Calculated properties

At the r²SCAN level, BaCo2GeP (space group I4mm, #107) shows an occupation n_4p per Ge atom of 3.3, a normalized first moment of the occupied Ge 4p projected density of states about E_F of -3.11 eV, an occupation n_3p per P atom of 4.0 and a normalized first moment of the occupied P 3p projected density of states about E_F of -4.41 eV.
According to r²SCAN, S4Sc3 (space group C2/m, #12) has an occupation n_3d per Sc atom of 1.7, an occupation n_3p per S atom of 4.8 and a normalized first moment of the occupied S 3p projected density of states about E_F of -4.34 eV.
At the r²SCAN level, Sc14HfZr (space group Amm2) shows an occupation n_3d per Sc atom of 1.8, a normalized first moment of the occupied Sc 3d projected density of states about E_F of -0.93 eV, an occupation n_5d per Hf atom of 3.2, a normalized first moment of the occupied Hf 5d projected density of states about E_F of -1.01 eV, an occupation n_4d per Zr atom of 3.3 and a normalized first moment of the occupied Zr 4d projected density of states about E_F of -1.01 eV.
According to r2SCAN+rVV10, ordered Ba0.5Sr0.5Br2 (space group R-3m, #166) has an occupation n_5p per Ba atom of 6.0, a centre of gravity of the occupied Ba 5p states with respect to the top of the valence band of -11.27 eV, an occupation n_4p per Br atom of 5.8 and a centre of gravity of the occupied Br 4p states with respect to the top of the valence band of -1.32 eV.